Computed values

## initially bare TiN(100), then modified (N replaced by O: 1.4 per nm²), recoil ejection of TiO from the surface, kick along the outward normal to the group TiO as a whole with ligands that it shared with its neighbours, which has 4 Ti-N and 4 O-Ti bonds to the surface and whose Ti lies 0.20 Å below the highest atom, 0.71 nm² cell at 0 K, one trajectory after a recoil of 11.17 eV
r2SCAN molecular dynamics results
vertical displacement of TiO at 109.96 fs: 3.54 Å
vertical displacement of TiO at 139.62 fs: 4.03 Å